- aqueous cleavage of the Si-O bond of Si(OH)3-OSO2OH (a cluster model of SiO2 in sulfuric acid) by water (helped by NH3), 3 additional explicit H₂O, etchant at 1 mol L⁻¹, associative reaction path: ωB97M-V/C-PCM//B3LYP-D4 (remark: this method missed its lab check) Gibbs energy of the reactant complex relative to the separated reactants (25 °C) -89.7 kJ/mol, Gibbs energy of the first transition state relative to the separated reactants (Si-O forms, 25 °C) -57.9 kJ/mol, Gibbs energy of the intermediate relative to the separated reactants (adduct, 25 °C) -67.0 kJ/mol, Gibbs energy of the second transition state relative to the separated reactants (Si-O breaks, 25 °C) -43.4 kJ/mol, Gibbs energy of the product complex relative to the separated reactants (25 °C) -91.7 kJ/mol
- Si–C bond cleavage in the SiC or SiCO cluster model Si(OH)₃-CH₂Si(OH)₃ by F⁻ in aqueous solution, 3 additional explicit H₂O, etchant at 1 mol L⁻¹, associative reaction path: ωB97M-V/SMD//B3LYP-D4 (remark: this method missed its lab check) Gibbs energy of the reactant complex relative to the separated reactants (25 °C) 10.8 kJ/mol, Gibbs energy of the first transition state relative to the separated reactants (Si-F forms, 25 °C) 37.0 kJ/mol, Gibbs energy of the intermediate relative to the separated reactants (adduct, 25 °C) 35.6 kJ/mol, Gibbs energy of the second transition state relative to the separated reactants (Si-C breaks and H transfer, 25 °C) 125.1 kJ/mol, Gibbs energy of the product complex relative to the separated reactants (25 °C) -64.4 kJ/mol